Simulation summary

When an O atom (bonded to 1 In and 3 Zn; 3.01 Å from the defect) at an O vacancy holding two H (charge +2; as one H on metal and a hydroxyl; the missing O was bonded to 4 Zn; nearest metals Zn at 1.9 Å, Zn at 2.0 Å, Zn at 2.2 Å, Zn at 2.4 Å and Zn at 2.7 Å) in a-InZnO (In:Zn = 1:5) is calculated with LAK on r²SCAN geometries (remark: such values missed their lab check; a learned potential made the glass), the ¹⁷O quadrupolar coupling constant C_Q is 1.01 MHz.

When an O atom (bonded to 2 Ga and 1 Zn; 3.03 Å from the defect) at an O vacancy with one H 2.5 Å away (charge -1; as H on metal; the missing O was bonded to 1 Ga and 2 Zn; the metals nearest to the vacant site are Ga at 1.6 Å, Zn at 1.7 Å, Zn at 2.2 Å, Ga at 2.9 Å and Ga at 3.3 Å) in amorphous Ga-Zn oxide (Ga:Zn = 1:1) is calculated with LAK on r²SCAN geometries (remark: such values missed their lab check; a learned potential made the glass; metals trap two of the electrons), the ¹⁷O quadrupolar coupling constant C_Q is 4.84 MHz.

When an O atom (of a hydroxyl; neighbours Ga at 1.88 Å (which has 4 O), In at 2.21 Å (5 O); H at 0.975 Å; 0.97 Å from the defect) at interstitial H (charge -1; as a hydroxyl; nearest metals Ga at 2.4 Å, Ga at 2.5 Å, Ga at 2.8 Å, In at 2.9 Å and In at 3.2 Å) in a-InGaO (In:Ga = 1:2) is calculated with r2SCAN meta-GGA (remark: such values missed their lab check; a learned potential made the glass; metals trap two of the electrons, and in HSE06 such forms are almost never as stable as charge +1; includes a lasting rearrangement of the glass; the sign means little, as η is near 1), the ¹⁷O quadrupolar coupling constant C_Q is -6.89 MHz and the η$_Q$ is 0.97.

When an O atom (bonded to 3 Ga at 1.87 to 1.95 Å) (the lower in coupling of 2 such) in a-GaZnO (Ga:Zn = 5:1) (quenched structure 4, no defects) is calculated with r2SCAN meta-GGA (remark: such values missed their lab check; a learned potential made the glass), the ¹⁷O quadrupolar coupling constant C_Q is 2.88 MHz and the η$_Q$ is 0.64.